Simulation summary

α-cristobalite SiO2(101) with 4.9 Si-CH3 per nm² and adsorbed Mo(CO)6, not dissociated, surface concentration 0.61E14 cm-2 by r2SCAN+rVV10 => minimum nonbonded C(ads)···H(surf) distance 2.69 Å